{"formula": "rhombohedral CdIn₂SiO₆", "sg": "R3, #146", "xc": "r2SCAN", "remark": "without LO-TO splitting", "highest phonon wavenumber at q = 0 (without LO–TO splitting) [cm⁻¹]": 703}
{"formula": "L12 Fe₃Ga", "xc": "PBEsol", "net magnetic moment μ [μB per atom]": 1.71}
{"formula": "orthorhombic TaWSi₂", "sg": "Amm2, #38", "xc": "HSE03", "lowest zone-center optical phonon frequency (negative if imaginary) [cm⁻¹]": 124.6}
{"formula": "trigonal SrYPt₂Ga₂", "sg": "P-3m1, #164", "xc": "MACE-MPA-0 (machine-learned potential)", "bulk modulus K [GPa]": 69}
{"formula": "MgCd4S5", "sg": "R3m", "xc": "PBE0", "remark": "without LO-TO splitting", "highest phonon wavenumber at q = 0 (without LO–TO splitting) [cm⁻¹]": 373}
{"formula": "rhombohedral TiSiCSn", "sg": "R3m, #160", "xc": "TM", "atomic volume [Å^3/atom]": 17.2}
{"formula": "rhombohedral ordered Cs₀.₅Na₀.₅H", "sg": "R3m, #160", "xc": "HSE06", "remark": "doubtful", "hole effective mass (harmonic mean over directions) [m₀]": 0.882}
{"formula": "Hf2GeN4", "sg": "I-42d", "xc": "PBEsol", "remark": "doubtful: the cell and its end members may not have kept one structure", "mixing energy relative to Hf₃N₄ and Ge₃N₄ in the I-43d structure [meV per atom]": 91.79}
{"formula": "monoclinic La₂Ge₂S₃OCl₂", "sg": "Pm, #6", "xc": "HSE06", "atomic volume [Å^3/atom]": 29.2}
{"formula": "rhombohedral YSc₂AlN₄", "sg": "R-3m, #166", "xc": "HSE06", "lowest zone-center optical phonon frequency (negative if imaginary) [cm⁻¹]": 138.0}
{"formula": "tetragonal ordered Sc₀.₂₅In₀.₂₅Al₀.₅N", "sg": "P-4m2, #115", "case": "under an applied pressure of 15 GPa", "xc": "PET-OMat-S+D3(BJ) (machine-learned potential)", "atomic volume [Å^3/atom]": 11.6}
{"formula": "orthorhombic Sc₃Zr₂TiCo₆", "sg": "Cmmm, #65", "case": "under biaxial strain of +1.2% in the (001) plane", "xc": "PBEsol", "net magnetic moment μ [μB per atom]": 0.20}